Computed values

ordered Cd0.5Hg0.5BeS2 (P3m1), [0001] axis strained uniaxially by +1.5% | PBE+rVV10L | computed VBM–CBM gap: 0.64 eV
Ga1 In2 P3 (P3m1), [0001] axis strained uniaxially by +1.5% | HSE06@PBE | computed VBM–CBM gap: 1.26 eV
L12 MnPt3 (Pm-3m), at 1.5 GPa | PBE (remark: without LO-TO splitting) | highest optical phonon frequency at Γ: 201 cm⁻¹
Ge7 Pb3 (R3m) | PET-OMAD-S (machine-learned potential) | frequency of the lowest Γ-point optical mode (negative values denote imaginary frequencies): 21.45 cm⁻¹